We ran HSEsol on the (110) surface of Sn5Te6 [C2/m] (6.2 Å film) and found that its average DOS within approximately ±0.2 eV of the Fermi level is 0.320 states/eV per atom.

When LiLuPdGe [F-43m] is calculated with r2SCAN, the theoretical maximum gap around the Fermi energy is 0.489 eV and the theoretical ε(lowest unoccupied) − ε(highest occupied) is 0.489 eV.

We ran HSE06 on Mo₂AlSiGe₂ [#38] and found that its theoretical bandgap is 0.00 eV.

When a titanium-on-hafnium substitution in HfPd₃ [#221] (1-in-8 replacement) is calculated with PBEsol+SOC, the maximum on-site orbital magnetic moment (absolute value) is 0.007 Bohr magnetons.

We ran vdW-DF-C09 on a hafnium-on-palladium substitution in kotulskite (palladium monotelluride) (1-in-16 replacement) and found that its average DOS within approximately ±0.4 eV of the Fermi level is 0.548 states/eV per atom.

We ran PBEsol on the (101) surface of TaCu [#129] (10.4 Å slab) and found that its surface formation energy is 2.54 J/m².

When the neutral zinc vacancy in ZrRhZnIn [#216] (cell size N_atoms = 32) is calculated with r2SCAN, the average DOS within approximately ±0.4 eV of the Fermi level is 0.482 states/eV per atom.

When the neutral rhodium vacancy in RhPt₂ [#139] (27-atom simulation cell, Pt-rich chemical potentials) is calculated with HSE06 (remark: doubtful: it includes the strain energy of another functional's geometry), the E_form is 0.50 eV.